DFT results

DFT-r2SCAN run on CdN2Si (space group Pna2_1) finished: stiffness coefficient c11 = 307 GPa, stiffness coefficient c12 = 145 GPa, stiffness coefficient c13 = 87.8 GPa, stiffness coefficient c22 = 311 GPa, stiffness coefficient c23 = 132 GPa, stiffness coefficient c33 = 372 GPa
r²SCAN+rVV10 run on PtTe5 (space group P2/m) finished: stiffness coefficient c44 = 30.5 GPa, stiffness coefficient c55 = 26.2 GPa, stiffness coefficient c66 = 38.8 GPa, stiffness coefficient c15 = -7.1 GPa, stiffness coefficient c25 = -22.9 GPa, stiffness coefficient c35 = -4.1 GPa